Computed values

clean Ge(111)-2×2 adatom surface, reaction PCl3(g) → PCl2* + Cl* (dissociative adsorption; PCl2 goes to the Ge adatom and Cl to the Ge rest atom) at an adatom and the nearest rest atom (bare Ge and bare Ge), 1.66 nm² surface cell
functional: r2SCAN+rVV10
d(P–Ge) at the TS (bond formed): 2.56 Å
d(Cl–Ge) at the TS (bond formed): 2.64 Å
transition-state interatomic distance of the P–Cl bond broken in the reaction: 2.25 Å
lower bound on ν‡ (imaginary mode, absolute value): 164 cm^-1